DFT results

Q: What does r²SCAN+D3(BJ)-ATM+SOC give for monoclinic BaMg2Si2O7 in C2/c, no. 15 (uniaxial [100] strain of +1%)?
A: The conduction-band effective mass is 0.43 m_e.

Q: What does PET-OMAD-S (machine-learned potential) give for cubic Cu6SnWSe8 in F-43m, no. 216 (remark: without LO-TO splitting)?
A: The ω_max(Γ) is 286 1/cm.

Task: estimate the r²SCAN+D3(BJ) result for triclinic C20H16Br4FeS8Se8 in P-1, no. 2 (uniaxial [010] strain of +1%).
Answer: N(E) within ~0.4 eV of EF 0.112 states/eV per atom, DOS spin polarization near EF -38.33 %, largest atomic spin magnetic moment 3.807 μ_B, strain-induced change in total energy 0.063 meV per atom and tension-positive uniaxial stress 0.105 GPa

Task: estimate the BLYP result for tetragonal FePt6Cu in P4/mmm, no. 123.
Answer: N(E) within ~0.2 eV of EF 0.989 states/eV per atom, DOS spin polarization near EF -10.53 % and largest atomic spin magnetic moment 3.331 μ_B